Calculated properties

Ge(111), with one H on each top Ge atom, etch step (*Ge)GeH2Cl + H(g) → *Ge• + GeH3Cl(g) (H• breaking the last Ge-Ge back bond), 1.25 nm² cell
functional: r2SCAN+rVV10
interatomic Ge-H distance in the activated complex (bond made by the reaction): 2.00 Å
Ge-Ge distance at the transition state, a bond that the reaction breaks: 2.48 Å
lower bound on the imaginary frequency of the transition state: 432 1/cm